Relaxed structures from a DFT study of a C vacancy near the interface of SiO2 on 4H-SiC(11-20)

They can include metastable forms and reference structures, such as a clean host or a free molecule. Learned potentials proposed many of the starting structures, and made any amorphous part.

A periodic cell (C79H4O57Si106, charge -3, net moment 1 μB), relaxed in r2SCAN:
246
Lattice="10.6618 0 0 0 10.0772 0 0.455 0.5969 26.1351" pbc="T T T"
C 8.106 2.112 0.515
Si 2.808 0.151 0.63
C 2.825 2.076 0.581
C 6.423 9.517 0.618
Si 8.124 0.207 0.722
Si 4.575 5.185 0.728
C 4.557 7.075 0.657
C 10.053 7.219 0.737
Si 6.349 7.62 0.672
Si 1.02 2.633 0.775
Si 6.331 2.722 0.776
C 0.937 4.529 0.764
C 6.341 4.594 0.814
Si 9.924 5.347 0.792
C 1.089 9.511 0.755
Si 1.179 7.666 0.896
Si 5.451 0.147 2.176
Si 0.132 0.167 2.236
Si 3.698 2.667 2.199
Si 9.024 2.727 2.151
C 3.689 4.55 2.233
C 7.275 7.104 2.219
Si 9.052 7.766 2.249
C 3.678 9.614 2.192
C 9.019 9.654 2.225
C 5.464 2.035 2.252
C 0.121 2.05 2.251
C 9.031 4.618 2.263
Si 1.915 5.157 2.293
Si 7.253 5.219 2.321
Si 3.723 7.709 2.264
C 1.987 7.029 2.367
C 2.795 2.056 3.732
C 8.133 2.083 3.712
C 6.361 9.612 3.722
Si 2.802 0.165 3.763
Si 8.133 0.19 3.774
Si 1.013 2.68 3.802
Si 6.352 2.68 3.796
C 1.026 4.558 3.8
C 6.352 4.569 3.808
Si 4.579 5.195 3.799
Si 9.92 5.205 3.821
C 4.617 7.096 3.773
C 9.921 7.109 3.782
Si 1.042 7.713 3.842
Si 6.384 7.727 3.782
C 1.031 9.603 3.76
Si 0.137 0.165 5.33
Si 5.464 0.165 5.302
C 0.131 2.051 5.304
C 5.462 2.057 5.309
Si 3.682 2.684 5.311
Si 9.024 2.691 5.307
C 3.69 4.572 5.311
C 9.025 4.575 5.322
C 1.928 7.092 5.345
C 7.259 7.1 5.309
Si 3.698 7.72 5.33
Si 9.034 7.725 5.341
C 3.691 9.611 5.289
C 9.017 9.617 5.298
Si 1.911 5.197 5.365
Si 7.255 5.2 5.352
C 2.794 2.062 6.83
C 8.12 2.059 6.826
C 1.022 4.569 6.844
C 4.59 7.1 6.842
C 1.023 9.601 6.848
C 6.353 9.611 6.831
Si 2.793 0.168 6.855
Si 8.133 0.17 6.859
Si 1.009 2.696 6.876
Si 6.354 2.691 6.865
C 6.361 4.577 6.856
Si 4.582 5.203 6.872
Si 9.926 5.194 6.893
C 9.92 7.096 6.856
Si 1.045 7.705 6.902
Si 6.361 7.722 6.862
C 10.769 2.046 8.361
C 5.465 2.061 8.388
Si 3.677 2.703 8.395
Si 9.03 2.703 8.388
C 3.732 4.575 8.373
C 9.019 4.575 8.389
Si 7.273 5.202 8.412
C 1.921 7.084 8.409
C 7.252 7.1 8.384
Si 3.671 7.714 8.387
Si 9.041 7.703 8.422
C 3.682 9.615 8.38
C 9.015 9.604 8.382
Si 5.453 10.25 8.388
Si 10.79 10.266 8.399
Si 1.864 5.072 8.57
C 2.77 2.087 9.895
C 8.123 2.068 9.925
Si 6.35 2.696 9.941
Si 0.954 3.022 9.858
C 6.362 4.581 9.94
Si 4.573 5.199 9.928
C 4.588 7.101 9.905
C 9.937 7.077 9.93
Si 1.032 7.723 9.94
Si 6.36 7.727 9.918
C 1.008 9.631 9.931
C 6.345 9.62 9.919
Si 8.129 10.25 9.921
Si 2.767 10.289 9.918
Si 10.129 5.049 9.988
Si 1.813 5.211 11.341
Si 3.639 2.709 11.41
C 7.277 7.109 11.445
Si 3.687 7.727 11.431
Si 9.062 7.723 11.439
Si 5.432 10.27 11.449
C 5.435 2.081 11.481
C 10.758 2.095 11.534
Si 9.015 2.708 11.47
C 3.682 4.579 11.462
C 9.003 4.58 11.496
Si 7.266 5.209 11.468
C 1.937 7.147 11.482
C 3.676 9.622 11.451
C 9.009 9.623 11.455
Si 10.784 10.303 11.466
C 2.725 2.049 12.912
C 4.646 7.048 12.905
Si 6.378 7.747 12.941
C 8.064 2.053 13.009
Si 6.318 2.704 13.033
Si 1.001 2.75 13.04
C 6.358 4.584 13.037
Si 4.569 5.168 12.983
Si 9.952 5.227 12.964
C 9.953 7.116 13.01
Si 1.077 7.757 12.998
C 0.994 9.633 13.016
C 6.301 9.639 12.988
Si 2.756 10.248 12.977
Si 8.085 10.238 12.976
C 1.072 4.633 13.087
Si 3.546 2.611 14.423
Si 8.965 2.741 14.439
Si 3.846 7.688 14.388
C 9.026 4.623 14.505
Si 7.277 5.308 14.496
C 2.067 7.218 14.543
C 7.258 7.173 14.502
Si 9.022 7.712 14.514
C 3.718 9.532 14.477
C 8.985 9.566 14.467
Si 10.693 10.238 14.498
C 5.336 2.052 14.566
C 10.711 2.051 14.592
C 3.708 4.514 14.595
Si 1.963 5.33 14.59
Si 5.442 10.236 14.567
H 8.491 9.946 15.367
H 2.866 2.105 15.634
O 4.747 7.283 15.747
O 3.051 9.501 15.813
O 6.189 9.483 15.844
O 5.476 2.716 15.882
O 6.419 5.041 15.88
O 0.959 5.098 15.873
Si 10.008 5.331 15.918
O 9.681 6.943 15.874
Si 6.286 7.834 15.947
Si 1.774 8.43 15.932
O 0.548 9.488 15.874
O 0.332 2.446 16.021
O 8.438 2.354 15.982
Si 4.976 4.303 15.961
Si 9.674 2.831 16.935
O 9.596 4.446 17.247
O 4.354 4.619 17.428
O 6.919 7.513 17.435
O 1.662 7.647 17.351
O 9.66 2.085 18.351
Si 1.739 7.802 18.934
Si 7.161 8.143 18.903
Si 4.562 4.271 18.967
O 8.611 8.888 18.988
O 3.324 8.011 19.241
O 5.865 9.091 19.177
O 4.054 2.785 19.286
O 6.124 4.335 19.37
O 0.649 8.929 19.383
O 3.664 10.414 19.634
O 1.402 6.478 19.826
Si 9.312 2.124 19.91
O 3.739 5.278 19.909
Si 4.406 9.025 19.861
Si 9.844 9.221 20.005
O 7.192 7.1 20.142
Si 3.31 1.751 20.24
O 1.726 2.04 20.241
O 7.761 2.451 20.188
O 9.699 0.675 20.475
O 10.163 3.216 20.744
Si 6.874 3.706 20.657
Si 2.464 5.711 20.787
Si 0.989 2.999 21.313
O 7.745 4.878 21.329
O 1.723 4.431 21.424
O 9.733 8.412 21.393
O 4.6 8.663 21.427
Si 7.177 6.364 21.579
O 3.732 1.782 21.798
O 5.806 3.266 21.765
O 3.022 6.625 22.011
O 5.657 6.365 22.155
Si 4.412 7.377 22.39
Si 5.008 2.214 22.675
O 8.111 7.013 22.726
O 1.022 2.303 22.783
Si 8.993 8.361 22.823
O 5.917 0.934 22.981
O 7.996 9.588 23.121
Si 7.205 0.67 23.931
O 8.089 2.034 23.92
O 4.412 7.89 23.913
O 4.533 2.897 24.04
O 10.049 3.769 24.041
O 10.135 8.282 23.968
Si 0.868 3.134 24.167
O 2.237 4.019 24.327
O 7.605 4.565 24.43
Si 8.653 3.305 24.762
Si 3.642 3.663 25.139
Si 3.969 8.347 25.395
Si 10.304 8.975 25.42
O 6.483 10.47 25.377
O 4.328 5.093 25.525
Si 7.773 5.79 25.517
O 7.453 7.415 25.461
O 0.967 9.955 25.522
O 3.876 9.987 25.477
O 9.146 10.111 25.519
O 0.771 2.448 25.627
H 6.024 2.892 25.736
O 9.386 5.649 25.675
O 2.475 7.744 25.697
H 1.913 5.524 26.028

A periodic cell (C79H4O57Si106), relaxed in r2SCAN:
246
Lattice="10.6618 0 0 0 10.0772 0 0.455 0.5969 26.1351" pbc="T T T"
C 8.085 2.141 0.517
Si 2.787 0.186 0.619
C 2.804 2.108 0.588
C 6.402 9.546 0.61
Si 8.102 0.24 0.707
Si 4.551 5.216 0.713
C 4.532 7.106 0.654
C 10.031 7.252 0.731
Si 6.323 7.651 0.655
Si 1.001 2.665 0.769
Si 6.311 2.752 0.763
C 0.912 4.562 0.765
C 6.316 4.624 0.805
Si 9.899 5.383 0.768
C 1.068 9.546 0.754
Si 1.156 7.701 0.879
Si 9.002 2.76 2.131
Si 0.109 0.205 2.223
Si 5.431 0.18 2.158
Si 3.679 2.699 2.186
C 3.662 4.583 2.234
C 9.004 4.651 2.25
C 7.25 7.137 2.213
Si 3.7 7.743 2.245
Si 9.027 7.803 2.223
C 3.658 9.647 2.194
C 8.998 9.689 2.222
C 0.102 2.088 2.266
C 5.444 2.068 2.255
Si 1.889 5.195 2.274
Si 7.226 5.253 2.297
C 1.963 7.065 2.362
Si 2.787 0.199 3.75
C 2.779 2.091 3.746
C 8.117 2.119 3.717
C 6.342 9.646 3.721
Si 8.113 0.227 3.753
Si 0.996 2.715 3.801
Si 6.333 2.711 3.781
C 0.991 4.597 3.8
C 6.321 4.601 3.803
Si 4.553 5.23 3.779
Si 9.883 5.246 3.785
C 4.592 7.13 3.77
C 9.896 7.148 3.771
Si 1.016 7.756 3.813
Si 6.36 7.762 3.757
C 1.011 9.645 3.765
Si 0.12 0.211 5.313
Si 5.455 0.196 5.286
C 0.115 2.099 5.344
C 5.454 2.089 5.319
Si 3.671 2.712 5.301
Si 9.001 2.727 5.29
C 3.657 4.603 5.316
C 8.977 4.613 5.301
Si 1.888 5.242 5.317
Si 7.2 5.238 5.328
C 1.903 7.14 5.337
C 7.234 7.134 5.301
Si 3.683 7.755 5.305
Si 9.005 7.769 5.303
C 3.678 9.644 5.294
C 9.002 9.66 5.295
Si 2.796 0.197 6.845
Si 8.126 0.209 6.841
C 2.79 2.091 6.848
C 8.13 2.102 6.846
C 0.982 4.612 6.821
Si 9.874 5.242 6.812
C 4.568 7.12 6.837
C 9.901 7.142 6.834
Si 6.346 7.752 6.838
C 6.348 9.642 6.832
Si 1.016 2.732 6.889
Si 6.339 2.713 6.864
C 6.301 4.601 6.87
Si 4.511 5.228 6.874
Si 1.01 7.784 6.853
C 1.009 9.675 6.86
C 8.99 4.607 8.336
Si 0.153 0.232 8.432
C 5.456 2.084 8.404
Si 3.663 2.701 8.402
Si 9.031 2.727 8.401
C 3.572 4.593 8.444
Si 7.227 5.23 8.38
Si 1.72 5.303 8.393
C 7.249 7.127 8.366
C 1.908 7.169 8.369
Si 3.694 7.739 8.371
Si 9.02 7.776 8.367
C 3.69 9.624 8.38
C 9.029 9.667 8.377
Si 5.461 10.262 8.383
C 0.18 2.177 8.5
Si 10.013 5.29 9.743
C 2.847 2.023 9.945
C 8.142 2.073 9.931
Si 6.362 2.683 9.947
C 6.368 4.574 9.923
Si 4.575 5.192 9.935
C 4.598 7.084 9.89
C 9.916 7.158 9.891
Si 1.035 7.733 9.923
Si 6.373 7.725 9.909
C 6.358 9.615 9.918
Si 2.813 10.222 9.938
Si 8.137 10.255 9.925
C 1.033 9.624 9.954
Si 1.135 2.747 10.161
C 9.165 4.575 11.371
Si 7.324 5.195 11.426
C 1.919 6.97 11.413
C 7.301 7.088 11.431
Si 3.704 7.645 11.424
C 5.493 2.028 11.503
Si 3.732 2.633 11.47
Si 9.052 2.682 11.459
C 3.769 4.509 11.492
Si 1.96 4.967 11.499
Si 9.064 7.726 11.452
C 3.691 9.549 11.469
C 9.024 9.609 11.458
Si 5.463 10.214 11.469
Si 10.805 10.226 11.503
C 10.797 2.03 11.594
C 2.773 1.991 12.943
Si 10.003 5.198 12.95
C 4.674 6.998 12.899
C 8.128 2.029 12.995
C 6.451 4.544 13.002
Si 4.656 5.125 13.018
C 9.974 7.078 12.99
Si 1.098 7.668 12.996
Si 6.41 7.706 12.954
C 1.031 9.556 13.019
C 6.333 9.597 12.998
Si 2.792 10.184 13.008
Si 8.112 10.206 12.992
Si 1.049 2.669 13.136
Si 6.38 2.66 13.052
C 1.118 4.561 13.115
Si 9.015 2.697 14.447
Si 3.889 7.638 14.403
Si 3.614 2.554 14.463
C 9.089 4.575 14.462
Si 7.34 5.263 14.49
C 7.292 7.122 14.5
C 2.106 7.158 14.531
Si 9.05 7.665 14.522
C 3.752 9.479 14.498
C 9.012 9.52 14.469
Si 10.725 10.161 14.529
C 5.403 2.004 14.585
C 10.752 1.978 14.638
C 3.78 4.459 14.604
Si 2.04 5.282 14.63
Si 5.481 10.183 14.595
H 8.523 9.891 15.378
H 2.911 2.05 15.659
O 4.792 7.213 15.736
O 9.741 6.886 15.841
O 3.085 9.427 15.822
O 6.232 9.421 15.848
O 5.501 2.648 15.909
O 1.009 5.015 15.865
O 6.49 4.954 15.852
Si 10.06 5.276 15.912
O 0.582 9.407 15.88
O 8.454 2.32 15.959
O 0.343 2.367 16.05
Si 5.038 4.247 16.005
Si 6.327 7.773 15.978
Si 1.809 8.353 15.966
Si 9.672 2.775 16.961
O 9.611 4.4 17.213
O 4.407 4.604 17.435
O 6.966 7.433 17.436
O 1.676 7.552 17.353
O 9.616 2.05 18.366
Si 7.176 8.085 18.92
Si 4.572 4.282 19.002
Si 1.731 7.771 18.95
O 8.61 8.854 18.975
O 5.865 9.014 19.133
O 3.298 8.055 19.222
O 3.953 2.845 19.31
O 0.625 8.894 19.341
O 6.138 4.282 19.378
O 3.779 10.451 19.613
O 1.412 6.454 19.846
Si 9.304 2.093 19.946
O 3.79 5.361 19.892
Si 4.421 9.018 19.852
Si 9.836 9.189 20.002
O 7.759 2.417 20.239
O 7.209 7.055 20.16
Si 3.301 1.736 20.253
O 1.701 1.932 20.262
O 9.698 0.64 20.48
O 10.18 3.196 20.734
Si 6.873 3.679 20.691
Si 2.492 5.691 20.794
Si 1.003 2.954 21.306
O 1.797 4.359 21.371
O 7.741 4.85 21.366
O 9.724 8.378 21.387
O 4.604 8.639 21.412
Si 7.181 6.339 21.611
O 3.704 1.773 21.815
O 5.774 3.263 21.777
O 3.024 6.599 22.032
O 5.662 6.356 22.186
Si 4.412 7.366 22.392
Si 4.981 2.207 22.684
O 1.006 2.302 22.798
O 8.112 7.001 22.755
Si 8.987 8.357 22.818
O 5.895 0.927 22.982
O 7.99 9.588 23.121
Si 7.189 0.671 23.916
O 8.067 2.042 23.921
O 4.402 7.911 23.91
O 10.027 3.789 24.042
O 10.133 8.301 23.965
O 4.513 2.894 24.056
Si 0.843 3.147 24.165
O 2.209 4.038 24.337
O 7.573 4.578 24.43
Si 8.628 3.322 24.739
Si 3.62 3.685 25.125
Si 3.948 8.377 25.376
Si 10.289 9.008 25.402
O 6.464 10.489 25.373
O 4.3 5.116 25.526
Si 7.748 5.819 25.493
O 7.428 7.443 25.458
O 0.952 9.987 25.527
O 3.857 10.017 25.48
O 9.132 10.139 25.518
O 0.74 2.477 25.641
H 5.997 2.9 25.738
O 9.359 5.681 25.663
O 2.456 7.773 25.696
H 1.892 5.55 26.026

A periodic cell (C79H4O57Si106, charge +3, net moment 1 μB), relaxed in r2SCAN:
246
Lattice="10.6618 0 0 0 10.0772 0 0.455 0.5969 26.1351" pbc="T T T"
C 8.101 2.125 0.516
Si 2.839 0.197 0.595
C 2.829 2.101 0.577
C 4.547 7.09 0.648
Si 6.341 7.633 0.646
C 6.429 9.525 0.593
Si 8.119 0.235 0.703
Si 1.022 2.634 0.738
Si 6.327 2.736 0.747
Si 4.572 5.199 0.698
C 10.036 7.225 0.74
C 1.075 9.572 0.703
C 0.926 4.537 0.77
C 6.334 4.608 0.798
Si 9.906 5.337 0.775
Si 1.151 7.601 0.872
Si 5.456 0.163 2.145
Si 9.011 2.726 2.118
C 0.126 2.046 2.244
C 5.462 2.051 2.249
Si 3.7 2.682 2.173
C 3.683 4.57 2.232
C 7.261 7.111 2.216
Si 3.728 7.728 2.232
Si 9.024 7.773 2.239
C 3.673 9.629 2.18
C 9.004 9.658 2.229
Si 0.098 0.161 2.258
C 9.024 4.618 2.263
Si 1.909 5.161 2.273
Si 7.239 5.226 2.291
C 1.98 7.06 2.367
Si 2.806 0.178 3.737
C 2.797 2.069 3.735
C 8.134 2.092 3.717
C 6.351 9.622 3.719
Si 8.118 0.202 3.759
Si 1.018 2.679 3.783
Si 6.349 2.689 3.771
C 1.012 4.568 3.813
C 6.346 4.578 3.807
Si 4.577 5.21 3.77
Si 9.901 5.215 3.797
C 4.604 7.109 3.769
C 9.91 7.118 3.779
Si 1.026 7.726 3.825
Si 6.373 7.739 3.756
C 1.028 9.612 3.766
Si 0.128 0.174 5.308
Si 5.465 0.174 5.279
C 0.128 2.065 5.323
C 5.465 2.066 5.313
Si 3.689 2.687 5.284
Si 9.013 2.697 5.285
C 3.687 4.579 5.317
C 9.014 4.584 5.33
Si 1.921 5.212 5.324
Si 7.236 5.216 5.325
C 1.919 7.103 5.347
C 7.247 7.111 5.308
Si 3.7 7.734 5.3
Si 9.015 7.74 5.308
C 3.687 9.62 5.288
C 9.011 9.63 5.3
Si 2.803 0.171 6.831
Si 8.124 0.176 6.838
C 2.797 2.067 6.834
C 8.127 2.071 6.839
Si 4.58 5.218 6.842
Si 9.9 5.221 6.847
C 4.582 7.107 6.844
Si 6.36 7.736 6.839
C 6.349 9.622 6.833
Si 1.025 2.681 6.85
Si 6.346 2.688 6.852
C 1.012 4.572 6.882
C 6.352 4.579 6.871
C 9.911 7.111 6.851
Si 1.018 7.735 6.857
C 1.021 9.622 6.853
Si 1.956 5.248 8.323
C 5.457 2.069 8.399
C 10.786 2.08 8.405
Si 3.685 2.681 8.368
Si 8.997 2.684 8.388
C 3.68 4.573 8.41
C 9.031 4.575 8.389
Si 7.231 5.221 8.399
C 1.916 7.105 8.407
C 7.252 7.11 8.383
Si 3.712 7.734 8.382
Si 9.021 7.737 8.377
C 3.682 9.62 8.381
C 9.015 9.624 8.386
Si 5.466 10.25 8.381
Si 10.789 10.233 8.391
C 2.791 2.077 9.913
C 8.119 2.07 9.93
Si 6.339 2.689 9.947
C 6.361 4.581 9.94
Si 4.593 5.219 9.936
Si 9.818 5.247 9.921
C 4.596 7.105 9.907
C 9.93 7.103 9.927
Si 1.034 7.733 9.942
Si 6.375 7.738 9.924
C 1.014 9.621 9.939
C 6.346 9.624 9.925
Si 2.799 10.229 9.928
Si 8.121 10.249 9.929
Si 1.008 2.536 9.961
Si 3.726 7.725 11.444
C 5.445 2.072 11.491
C 10.774 2.097 11.525
Si 3.674 2.675 11.466
Si 8.99 2.686 11.475
C 3.697 4.562 11.46
C 9.057 4.577 11.462
Si 7.248 5.221 11.475
C 1.93 7.109 11.468
C 7.284 7.111 11.452
Si 9.05 7.743 11.49
C 3.677 9.612 11.467
C 9.01 9.628 11.463
Si 10.782 10.241 11.496
Si 5.45 10.256 11.473
Si 2.004 5.267 11.614
C 2.74 2.041 12.933
C 4.651 7.043 12.914
C 8.09 2.053 13.002
C 6.387 4.573 13.024
Si 4.609 5.172 13.045
Si 9.947 5.246 12.998
C 9.954 7.122 13.019
Si 6.39 7.747 12.979
C 1 9.629 13.024
C 6.306 9.636 13.002
Si 2.77 10.237 13.018
Si 8.083 10.232 13.012
Si 1.028 2.719 13.098
Si 6.334 2.689 13.06
C 1.073 4.617 13.051
Si 1.065 7.755 13.052
Si 3.863 7.692 14.426
Si 3.575 2.595 14.473
Si 8.974 2.737 14.463
C 9.039 4.616 14.487
Si 7.291 5.308 14.52
C 2.078 7.214 14.549
C 7.262 7.165 14.518
C 3.722 9.53 14.503
C 8.988 9.565 14.488
Si 10.695 10.224 14.546
C 5.363 2.043 14.586
C 10.72 2.043 14.607
C 3.731 4.503 14.608
Si 9.018 7.709 14.563
Si 5.453 10.225 14.612
Si 2.017 5.345 14.651
H 8.494 9.942 15.393
H 2.857 2.08 15.653
O 4.763 7.258 15.746
O 0.955 5.037 15.827
O 3.066 9.478 15.826
O 5.457 2.689 15.901
O 6.441 4.996 15.87
Si 10.011 5.312 15.945
O 9.711 6.924 15.866
O 0.566 9.468 15.882
O 6.205 9.463 15.853
O 8.44 2.341 15.969
O 0.327 2.432 16.008
Si 4.993 4.285 16.034
Si 6.298 7.817 16.01
Si 1.788 8.41 16.004
Si 9.667 2.794 16.972
O 9.589 4.418 17.232
O 4.347 4.63 17.448
O 6.954 7.466 17.443
O 1.655 7.582 17.362
O 9.661 2.042 18.357
Si 7.174 8.113 18.938
Si 4.549 4.274 19.014
Si 1.735 7.777 18.972
O 8.619 8.859 18.973
O 5.861 9.044 19.137
O 3.317 8.016 19.212
O 3.997 2.801 19.275
O 6.121 4.317 19.359
O 0.64 8.913 19.355
O 3.708 10.416 19.613
Si 4.412 9.011 19.85
Si 9.301 2.092 19.935
O 3.746 5.309 19.927
O 1.396 6.46 19.855
Si 9.843 9.197 20.003
Si 3.291 1.731 20.229
O 1.7 1.986 20.231
O 7.75 2.427 20.168
O 7.204 7.079 20.171
O 9.686 0.643 20.487
Si 6.874 3.686 20.65
O 10.156 3.195 20.742
Si 2.458 5.69 20.818
Si 0.986 2.966 21.297
O 7.746 4.846 21.342
O 1.741 4.386 21.426
O 9.733 8.376 21.387
O 4.607 8.632 21.409
Si 7.18 6.329 21.603
O 3.699 1.777 21.794
O 5.794 3.249 21.751
O 3.014 6.602 22.045
O 5.663 6.337 22.184
Si 4.416 7.351 22.373
Si 4.986 2.2 22.644
O 1.008 2.281 22.784
O 8.115 6.979 22.762
Si 8.989 8.332 22.804
O 5.889 0.912 22.967
O 8.008 9.564 23.154
Si 7.18 0.658 23.889
O 8.076 2.015 23.924
O 4.42 7.889 23.905
O 4.532 2.882 24.036
O 10.143 8.265 23.968
Si 0.859 3.13 24.139
O 10.045 3.781 24.058
O 2.214 4.03 24.347
O 7.586 4.558 24.428
Si 8.64 3.302 24.715
Si 3.642 3.678 25.09
Si 3.975 8.358 25.356
Si 10.26 8.941 25.403
O 6.481 10.466 25.367
O 4.312 5.106 25.522
Si 7.764 5.804 25.476
O 7.459 7.433 25.462
O 3.863 9.997 25.47
O 9.221 10.159 25.536
O 0.771 2.432 25.617
O 1.006 9.926 25.577
H 6.01 2.877 25.727
O 9.375 5.673 25.667
O 2.466 7.765 25.693
H 1.905 5.518 26.027

A periodic cell (C79H4O57Si106, charge +4), relaxed in r2SCAN:
246
Lattice="10.6618 0 0 0 10.0772 0 0.455 0.5969 26.1351" pbc="T T T"
C 8.094 2.129 0.514
Si 2.813 0.189 0.592
C 2.82 2.099 0.573
C 4.543 7.093 0.649
Si 6.339 7.621 0.638
C 6.406 9.53 0.575
Si 8.133 0.242 0.701
Si 1.014 2.644 0.736
Si 6.321 2.74 0.742
Si 4.563 5.202 0.691
C 10.041 7.23 0.738
C 1.075 9.541 0.726
C 0.925 4.543 0.769
C 6.328 4.611 0.795
Si 9.909 5.355 0.763
Si 1.162 7.653 0.878
Si 5.45 0.173 2.15
Si 9.011 2.734 2.12
Si 0.112 0.177 2.232
C 0.116 2.064 2.248
C 5.457 2.056 2.249
Si 3.69 2.684 2.163
C 3.679 4.57 2.231
C 7.265 7.12 2.212
Si 3.723 7.727 2.23
Si 9.036 7.777 2.228
C 3.671 9.629 2.179
C 9.006 9.669 2.23
C 9.022 4.629 2.259
Si 1.903 5.171 2.269
Si 7.237 5.23 2.283
C 1.982 7.053 2.37
Si 2.807 0.181 3.738
C 2.794 2.072 3.736
C 8.131 2.098 3.719
C 6.352 9.626 3.715
Si 8.12 0.207 3.756
Si 1.014 2.686 3.778
Si 6.347 2.695 3.768
C 1.011 4.571 3.816
C 6.346 4.583 3.805
Si 4.574 5.213 3.764
Si 9.902 5.221 3.792
C 4.606 7.11 3.77
C 9.913 7.123 3.778
Si 1.032 7.729 3.818
Si 6.374 7.741 3.753
C 1.03 9.618 3.758
Si 0.131 0.178 5.302
Si 5.465 0.176 5.279
C 0.127 2.067 5.325
C 5.464 2.068 5.314
Si 3.688 2.691 5.278
Si 9.014 2.702 5.282
C 3.688 4.582 5.317
C 9.015 4.588 5.33
Si 1.922 5.218 5.317
Si 7.238 5.22 5.321
C 1.922 7.107 5.35
C 7.25 7.114 5.306
Si 3.702 7.736 5.299
Si 9.018 7.742 5.304
C 3.69 9.621 5.291
C 9.014 9.632 5.297
Si 2.804 0.172 6.83
Si 8.128 0.178 6.837
C 2.797 2.068 6.834
C 8.128 2.072 6.841
Si 1.026 2.684 6.846
Si 6.349 2.691 6.847
Si 4.584 5.222 6.836
Si 9.902 5.225 6.845
C 4.585 7.11 6.846
Si 6.363 7.737 6.838
C 6.353 9.623 6.833
C 1.013 4.574 6.883
C 6.355 4.581 6.871
C 9.913 7.114 6.852
Si 1.019 7.738 6.854
C 1.023 9.625 6.852
Si 1.968 5.257 8.305
C 5.457 2.069 8.399
C 10.787 2.083 8.406
Si 3.685 2.683 8.363
Si 9 2.687 8.385
C 3.684 4.574 8.41
C 9.034 4.576 8.392
Si 7.235 5.223 8.397
C 1.919 7.108 8.409
C 7.254 7.111 8.385
Si 3.716 7.736 8.382
Si 9.024 7.738 8.375
C 3.685 9.622 8.383
C 9.018 9.625 8.388
Si 10.792 10.236 8.389
Si 5.468 10.25 8.379
C 2.788 2.079 9.912
C 8.119 2.07 9.932
Si 6.342 2.692 9.938
C 6.362 4.582 9.941
Si 4.594 5.222 9.932
Si 9.818 5.248 9.924
C 4.598 7.107 9.911
C 9.933 7.104 9.93
Si 1.036 7.735 9.941
Si 6.377 7.737 9.923
C 1.016 9.623 9.94
C 6.349 9.624 9.927
Si 2.799 10.231 9.926
Si 8.123 10.25 9.928
Si 1.005 2.545 9.959
Si 3.725 7.725 11.443
C 5.44 2.07 11.489
C 10.772 2.098 11.527
Si 3.671 2.681 11.454
Si 8.988 2.689 11.473
C 3.695 4.565 11.46
C 9.055 4.577 11.467
Si 7.251 5.22 11.472
C 1.931 7.11 11.47
C 7.287 7.11 11.456
Si 9.054 7.742 11.491
C 3.679 9.613 11.471
C 9.012 9.629 11.465
Si 10.784 10.243 11.493
Si 5.451 10.252 11.471
Si 1.993 5.264 11.598
C 2.74 2.043 12.931
C 4.654 7.049 12.92
C 8.082 2.05 13.012
Si 6.331 2.691 13.032
C 6.382 4.569 13.028
Si 4.608 5.175 13.038
Si 9.947 5.248 13.002
C 9.957 7.124 13.024
Si 6.398 7.74 12.982
Si 1.067 7.757 13.05
C 1.002 9.632 13.025
C 6.312 9.632 13.004
Si 2.77 10.241 13.013
Si 8.091 10.228 13.014
Si 1.02 2.727 13.093
C 1.075 4.622 13.054
Si 3.877 7.683 14.439
Si 3.552 2.611 14.465
Si 8.974 2.741 14.471
C 9.042 4.617 14.492
Si 7.298 5.303 14.523
C 7.265 7.159 14.525
C 3.718 9.547 14.52
C 8.99 9.564 14.493
Si 10.7 10.226 14.546
C 5.358 2.031 14.62
C 10.723 2.045 14.607
C 3.733 4.504 14.609
Si 2.014 5.35 14.647
C 2.087 7.227 14.552
Si 9.023 7.707 14.569
Si 5.488 10.204 14.616
H 8.504 9.946 15.401
H 2.865 2.088 15.661
O 0.961 5.049 15.829
O 4.769 7.255 15.759
O 3.075 9.49 15.82
O 5.501 2.686 15.872
O 6.444 4.977 15.871
O 9.718 6.926 15.87
O 0.576 9.482 15.885
O 6.216 9.45 15.865
O 8.447 2.339 15.976
O 0.332 2.439 15.999
Si 4.984 4.3 16.037
Si 10.014 5.314 15.956
Si 6.311 7.803 16.029
Si 1.787 8.417 16.017
Si 9.676 2.792 16.983
O 9.597 4.416 17.236
O 4.334 4.602 17.448
O 1.663 7.586 17.366
O 6.965 7.441 17.452
O 9.681 2.031 18.358
Si 4.541 4.264 19.027
Si 1.733 7.775 18.986
Si 7.176 8.099 18.953
O 8.618 8.847 18.971
O 5.859 9.025 19.126
O 3.314 8.017 19.214
O 3.978 2.797 19.282
O 6.116 4.305 19.352
O 0.634 8.908 19.354
O 3.724 10.414 19.617
Si 9.305 2.083 19.938
O 3.745 5.316 19.922
O 1.393 6.454 19.858
Si 4.416 9.003 19.856
Si 9.838 9.187 20.009
O 7.751 2.424 20.146
Si 3.284 1.719 20.239
O 1.691 1.963 20.236
O 7.202 7.069 20.184
O 9.676 0.633 20.49
Si 6.873 3.674 20.643
O 10.156 3.187 20.744
Si 2.456 5.683 20.823
Si 0.985 2.953 21.3
O 7.741 4.832 21.342
O 1.748 4.37 21.418
O 9.721 8.362 21.387
O 4.617 8.618 21.41
Si 7.178 6.313 21.615
O 5.793 3.225 21.738
O 3.688 1.771 21.803
O 3.013 6.595 22.048
O 5.66 6.321 22.194
Si 4.416 7.341 22.379
Si 4.978 2.196 22.647
O 1.002 2.272 22.788
O 8.114 6.961 22.773
Si 8.986 8.318 22.81
O 5.876 0.904 22.979
O 7.993 9.547 23.154
Si 7.179 0.651 23.877
O 8.071 2.006 23.928
O 4.422 7.887 23.907
O 4.537 2.89 24.036
O 10.036 3.779 24.044
O 10.139 8.264 23.968
Si 0.851 3.125 24.14
O 2.207 4.025 24.344
O 7.575 4.552 24.424
Si 8.635 3.303 24.704
Si 3.634 3.679 25.087
Si 3.961 8.36 25.353
Si 10.287 8.957 25.393
O 6.484 10.486 25.379
O 4.306 5.106 25.52
Si 7.762 5.802 25.465
O 7.45 7.43 25.455
O 3.869 10.001 25.47
O 9.184 10.133 25.541
O 0.749 2.447 25.626
O 0.974 9.959 25.553
H 6.005 2.872 25.725
O 9.369 5.665 25.666
O 2.466 7.762 25.701
H 1.907 5.532 26.03
